First-principles data

When SrLaIr4Ge4 (P4/mmm, no. 123) is calculated with SG4, the mean density of states in a window of roughly ±0.4 eV centred on EF is 0.381 states/eV per atom.

When a neutral Pu vacancy in AuCu3-type PuAl3 (calculated in a cell of 32 atoms) is calculated with AM05 (remark: not the ground state), the mean density of states in a window of roughly ±0.4 eV centred on EF is 1.506 states/eV per atom, the degree of spin polarisation around EF is 65.26 %, the total spin magnetic moment of the cell is 37.68 Bohr magnetons and the max. atomic spin moment ms is 4.996 Bohr magnetons.

When a neutral Si vacancy (site 3 of 4) in Ge5Si4C (Cm, no. 8) (calculated in a cell of 30 atoms) is calculated with GGA-PBEsol, the mean density of states in a window of roughly ±0.4 eV centred on EF is 0.269 states/eV per atom.

We ran rev-vdW-DF2 on an Ag substitutional on In in MgPd3In3 (R-3m, no. 166) (1/12 substitution) and found that its mean density of states in a window of roughly ±0.4 eV centred on EF is 0.389 states/eV per atom.

When a neutral Mn interstitial in Ag2MnGeTe4 (I-42m, no. 121) (calculated in a cell of 32 atoms) is calculated with SOGGA, the mean density of states in a window of roughly ±0.4 eV centred on EF is 0.334 states/eV per atom, the degree of spin polarisation around EF is 19.74 %, the total spin magnetic moment of the cell is 21.39 Bohr magnetons and the max. atomic spin moment ms is 4.015 Bohr magnetons.

We ran r²SCAN on a neutral vanadium vacancy (next to 4 Mo and 4 V) in V3Mo (Fm-3m, no. 225) (calculated in a cell of 32 atoms) and found that its mean density of states in a window of roughly ±0.4 eV centred on EF is 1.246 states/eV per atom.

We ran v2-sregTM on Ti3NiAg2Al15 (Cm, no. 8) and found that its mean density of states in a window of roughly ±0.4 eV centred on EF is 0.484 states/eV per atom.

We ran GGA-PBEsol on a Cd substitutional on Mg in MgRh4Zn2In (P4/mmm, no. 123) (1/4 substitution) and found that its mean density of states in a window of roughly ±0.4 eV centred on EF is 0.572 states/eV per atom.

When Sc6Zn6SnSi2 (C2/m, no. 12) is calculated with r²SCAN, the mean density of states in a window of roughly ±0.4 eV centred on EF is 0.625 states/eV per atom and the ΔH_mix relative to Sc2Zn2Sn (Cmmm) and Sc2Zn2Si (Cmmm) is 10.86 meV atom⁻¹.

When Si substituting for C in γ-MoC (P-6m2) (1 in 18) is calculated with GAM, the mean density of states in a window of roughly ±0.4 eV centred on EF is 0.265 states/eV per atom.

When a neutral Al vacancy (site 2 of 3) in CaAl3Ge (P1, no. 1) (calculated in a cell of 25 atoms) is calculated with HSE, the mean density of states in a window of roughly ±0.4 eV centred on EF is 0.341 states/eV per atom.

When Zr3Ni4Si3Ge (Imm2) is calculated with GGA-PBEsol, the mean density of states in a window of roughly ±0.4 eV centred on EF is 0.410 states/eV per atom and the ΔH_mix relative to Zr3Ni4Ge4 (Immm) and Zr3Ni4Si4 (Immm) is -12.50 meV atom⁻¹.

We ran rev-vdW-DF2 on TiNbMoGa (P4mm) and found that its mean density of states in a window of roughly ±0.4 eV centred on EF is 0.530 states/eV per atom.

When a P substitutional on B in NbPtB (Cmcm, no. 63) (1/10 substitution) is calculated with GGA-PBEsol, the mean density of states in a window of roughly ±0.4 eV centred on EF is 0.412 states/eV per atom.

We ran r²SCAN on an I substitutional on Te in rock-salt GaTe (1/16 substitution) and found that its mean density of states in a window of roughly ±0.4 eV centred on EF is 0.390 states/eV per atom.

When a neutral Ga vacancy (4-fold site) in Ba2Pt4Ga3Sb (C222, no. 21) (calculated in a cell of 30 atoms) is calculated with GGA-PBEsol, the mean density of states in a window of roughly ±0.4 eV centred on EF is 0.470 states/eV per atom.

We ran BEEF-vdW on a Co substitutional on Cu (next to 8 In and 2 Ni) in NiAgCu2In8 (C222, no. 21) (1/6 substitution) and found that its mean density of states in a window of roughly ±0.4 eV centred on EF is 0.424 states/eV per atom.

When a F substitutional on O (3-fold site) in MgRh2BiO6 (R3, no. 146) (1/24 substitution) is calculated with r²SCAN, the mean density of states in a window of roughly ±0.4 eV centred on EF is 0.269 states/eV per atom.

We ran r2SCAN-L on In2TeSe (R-3m) and found that its mean density of states in a window of roughly ±0.4 eV centred on EF is 0.482 states/eV per atom.

We ran GGA-PBEsol on Ca3Ti5SbO12 (P1, no. 1) (long dopant–dopant distance) and found that its mean density of states in a window of roughly ±0.4 eV centred on EF is 0.393 states/eV per atom and its pair interaction energy E_int (negative values indicate attraction) is -0.637 eV.

When a neutral Au vacancy (9-fold site) in BaAu3Si (I4mm, no. 107) (calculated in a cell of 25 atoms) is calculated with HSE, the mean density of states in a window of roughly ±0.4 eV centred on EF is 0.310 states/eV per atom.

We ran HSE on Mn8LiCo15Si8 (F-43m) and found that its mean density of states in a window of roughly ±0.4 eV centred on EF is 0.198 states/eV per atom, its degree of spin polarisation around EF is 51.59 % and its max. atomic spin moment ms is 3.569 Bohr magnetons.

When a neutral Pd vacancy (site 2 of 3) in Mg4NbPd5 (P4/mmm, no. 123) (calculated in a cell of 40 atoms) is calculated with LDA, the mean density of states in a window of roughly ±0.4 eV centred on EF is 0.446 states/eV per atom.

When Ni8Au (I4/mmm, no. 139) is calculated with GGA-PBEsol, the mean density of states in a window of roughly ±0.4 eV centred on EF is 1.514 states/eV per atom, the degree of spin polarisation around EF is -63.31 % and the max. atomic spin moment ms is 0.610 Bohr magnetons.

When a Ti substitutional on Zr in Zr2CoZn (P4/mmm, no. 123) (1/16 substitution) is calculated with r²SCAN, the mean density of states in a window of roughly ±0.4 eV centred on EF is 0.649 states/eV per atom, the total spin magnetic moment of the cell is 0.000 Bohr magnetons and the max. atomic spin moment ms is 1.587 Bohr magnetons.

We ran r²SCAN on a Ta substitutional on Hf in Hf2InC MAX phase (with 25% tantalum) and found that its mean density of states in a window of roughly ±0.4 eV centred on EF is 0.301 states/eV per atom.

When neutral Al on the Rh site in Hf2RhAl3 (R-3m, no. 166) (calculated in a cell of 24 atoms) is calculated with HISS, the mean density of states in a window of roughly ±0.4 eV centred on EF is 0.481 states/eV per atom.

When V12CoPd3 (Fm-3, no. 202) is calculated with GGA-PBEsol, the mean density of states in a window of roughly ±0.4 eV centred on EF is 1.257 states/eV per atom and the ΔH_mix relative to V3Co (Pm-3n) and V3Pd (Pm-3n) is -2.520 meV atom⁻¹.

When BaPd2Al3 (P6/mmm) is calculated with r2SCAN+rVV10, the mean density of states in a window of roughly ±0.4 eV centred on EF is 0.591 states/eV per atom.

We ran HSE12s on an Au substitutional on vanadium (12-fold site) in V5Se4 (I4/m, no. 87) (1/15 substitution) and found that its mean density of states in a window of roughly ±0.4 eV centred on EF is 0.438 states/eV per atom.

We ran LDA on Zr4InN3 (P6_3/mmc, no. 194) and found that its mean density of states in a window of roughly ±0.4 eV centred on EF is 0.284 states/eV per atom.

We ran GGA-PBEsol on Li substituting for Al in B2 RhAl (Pm-3m) (1 in 16) and found that its mean density of states in a window of roughly ±0.4 eV centred on EF is 0.196 states/eV per atom.